DFT results

With DFT (r2SCAN), we obtain for substitutional Bi on the Ta site in amorphous Ta50N32O18 (arithmetic mean over sites) (remark: not checked against measurements; a learned potential made the glass; some hops end in hardly any well; only 2 sites gave a value; sites were chosen for an easy hop of the host's atom) a barrier to hop into a neighbouring Ta vacancy of 1.07 eV.

With RPBE on r2SCAN geometries, we obtain for substitutional V on the Ta site in amorphous Ru37Ta37N26 (arithmetic mean over sites) (remark: not checked against measurements; a learned potential made the glass; only 2 sites gave a value; sites were chosen for an easy hop of the host's atom) a barrier to hop into a neighbouring Ta vacancy of 1.20 eV.

With PBEsol on r2SCAN geometries, we obtain for substitutional Pd on the Ta site in amorphous TaC (arithmetic mean over sites) (remark: not checked against measurements; a learned potential made the glass; some hops end in hardly any well; sites were chosen for an easy hop of the host's atom) a barrier to hop into a neighbouring Ta vacancy of 0.82 eV.

With RPBE on r2SCAN geometries, we obtain for Ga on Ta's site in amorphous Ta50C25N25 (mean over sites) (remark: not checked against measurements; a learned potential made the glass; only 2 sites gave a value; sites were chosen for an easy hop of the host's atom) a barrier to hop into a neighbouring Ta vacancy of 0.28 eV.

Calculations on Zn on Ta's site in amorphous Ta75Si25 (mean over sites) with DFT (r2SCAN) (remark: not checked against measurements; a learned potential made the glass; some hops end in hardly any well; sites were chosen for an easy hop of the host's atom) yield a barrier to hop into a neighbouring Ta vacancy of 0.30 eV and an activation energy of the vacancy hop relative to Ta's own (barrier difference less binding) of -0.33 eV.